Computed values

Mg3BN3 (P63/m)
functional: rSCAN
directional harmonic mean hole mass ⟨1/m_h*⟩⁻¹: 1.892 m0
energy relative to the P4/mmm phase: -27.57 meV atom⁻¹

RbAg2RhF6 (R-3)
functional: DFT-PBEsol
remark: doubtful
directional harmonic mean hole mass ⟨1/m_h*⟩⁻¹: 8.714 m0

Mg2HfTiN4 (P2/m)
functional: DFT-PBEsol
directional harmonic mean hole mass ⟨1/m_h*⟩⁻¹: 0.421 m0
Hill-averaged shear modulus G_H: 150.6 GPa
Hill-averaged Young's modulus: 361.5 GPa
Hill-averaged Poisson ratio: 0.200
speed of sound (longitudinal, polycrystalline): 7.804 km/s
shear sound speed (polycrystalline): 4.777 km/s

MgZn3Se2Te2 (Cm)
functional: GLLB-SC
directional harmonic mean hole mass ⟨1/m_h*⟩⁻¹: 0.294 m0

CsK3Cl4 (Cmmm)
functional: r²SCAN+D4
remark: doubtful
directional harmonic mean hole mass ⟨1/m_h*⟩⁻¹: 1.839 m0

Ag2MgSiTe4 (I-42m)
functional: DFT-r2SCAN
directional harmonic mean hole mass ⟨1/m_h*⟩⁻¹: 0.286 m0

Rb2ZnSe2 (Ibam)
functional: DFT-r2SCAN
remark: doubtful
directional harmonic mean hole mass ⟨1/m_h*⟩⁻¹: 1.727 m0

Hf2ZrPtS8 (C2/m)
functional: DFT-r2SCAN
directional harmonic mean hole mass ⟨1/m_h*⟩⁻¹: 0.691 m0

InAlSe2 (C2/c)
functional: DFT-r2SCAN
directional harmonic mean hole mass ⟨1/m_h*⟩⁻¹: 0.477 m0
max. Γ phonon freq. (computed cell): 422.6 cm^-1

FrBaF3 (R3c)
functional: DFT-r2SCAN
remark: doubtful
directional harmonic mean hole mass ⟨1/m_h*⟩⁻¹: 1.857 m0

Cs2SrMgBr6 (Fm-3m)
functional: MS0
remark: doubtful
directional harmonic mean hole mass ⟨1/m_h*⟩⁻¹: 1.495 m0

MgCdC2N4 (R-3m), superlattice with 1/1 periodicity
functional: DFT-r2SCAN
directional harmonic mean hole mass ⟨1/m_h*⟩⁻¹: 1.205 m0